DFT results

Within r2SCAN, Y4Ru3In (P4/mmm) is found to have an electronic density of states at the Fermi level N(E_F) of 0.54 per eV per atom.
Within r2SCAN, ScFe₆Al₆ (#71) is found to have an electronic density of states at the Fermi level N(E_F) of 0.43 per eV per atom.
Ti₅Rh₆Pd (#71) was studied in r2SCAN, where its electronic density of states at the Fermi level N(E_F) equals 0.65 per eV per atom.
Within r2SCAN, NbV₂Co₉ (#123) is found to have an electronic density of states at the Fermi level N(E_F) of 0.57 per eV per atom.
Within r2SCAN, ErCuP₂ (#62) is found to have an electronic density of states at the Fermi level N(E_F) of 0.12 per eV per atom.
Within r2SCAN, YAgGe (#189) is found to have an electronic density of states at the Fermi level N(E_F) of 0.10 per eV per atom.
Ti₂Nb₂Mo₃ (#12) was studied in r2SCAN, where its electronic density of states at the Fermi level N(E_F) equals 0.96 per eV per atom.
Within r2SCAN, Ir5Zn2GeB2 (P4/mbm) is found to have an electronic density of states at the Fermi level N(E_F) of 0.12 per eV per atom.